First-principles data

We ran optB88-vdW on δ-TaNO (-4.5% biaxial strain parallel to (001)) and found that its strain energy is 56.18 meV per atom and its mean in-plane normal stress in the tension-positive convention is -13.39 GPa.

When SnHfO₄ (Cmmm, #65) (-3% biaxial strain parallel to (001)) is calculated with DFT (PBEsol), the strain energy is 25.75 meV per atom and the mean in-plane normal stress in the tension-positive convention is -11.16 GPa.

We ran PBEsol+D3(BJ) on ordered Al₁.₅Ga₀.₅SbBi (Fmm2, #42) (uniaxial strain ε = -1% along [010]) and found that its strain energy is 0.717 meV per atom and its uniaxial normal stress (compression negative) is -0.743 GPa.

When HgCaI₂ (R-3m, #166) (+4.5% biaxial strain parallel to (11-20)) is calculated with PET-OMat-S (machine-learned potential), the strain energy is 5.960 meV per atom and the mean in-plane normal stress in the tension-positive convention is 0.397 GPa.

We ran PET-OMat-S (machine-learned potential) on InGeGaTe₃ (I4mm, #107) (-1% biaxial strain parallel to (100)) and found that its strain energy is 1.040 meV per atom and its mean in-plane normal stress in the tension-positive convention is -0.566 GPa.

We ran DFT (PBEsol) on Mg2SeTe (R-3m) (+1% uniaxial strain along [1-100], other dimensions held) and found that its strain energy is 0.712 meV per atom and its uniaxial normal stress (compression negative) is 1.026 GPa.

When wurtzite gallium phosphide ((11-20) biaxial strain, ε∥ = +1.5%, ε⊥ = 0) is calculated with DFT (r2SCAN), the strain energy is 6.048 meV per atom and the mean in-plane normal stress in the tension-positive convention is 3.087 GPa.

We ran TM on GeC (P-6m2) (-1% biaxial strain in the (0001) plane) and found that its strain energy is 4.143 meV per atom and its mean in-plane normal stress in the tension-positive convention is -5.069 GPa.

When InTe (Fm-3m) (-2% uniaxial strain along [111]) is calculated with CHGNet 0.3.0 (machine-learned potential), the strain energy is 0.000 meV per atom and the uniaxial normal stress (compression negative) is 0.002 GPa.

When Ga₂AuLa₃ (P4/mmm, #123) ((001) biaxial strain, ε∥ = -2.25%, ε⊥ = 0) is calculated with PET-OMat-S (machine-learned potential), the strain energy is 10.16 meV per atom and the mean in-plane normal stress in the tension-positive convention is -2.814 GPa.

We ran SevenNet-0 (machine-learned potential) on Mo3Cr (Immm) (+2% biaxial strain in the (001) plane) (remark: doubtful: it relaxed to a cell whose proportions differ from the given one's by over 8%) and found that its strain energy is 7.861 meV per atom and its mean in-plane normal stress in the tension-positive convention is 4.314 GPa.

We ran DFT (PBEsol) on LiKO (Cmce, #64) (shear strain of +0.75% between the [100] and [010] directions) (remark: doubtful: the cell may not be fully relaxed) and found that its strain energy is 0.013 meV per atom and its stress in shear is 0.049 GPa.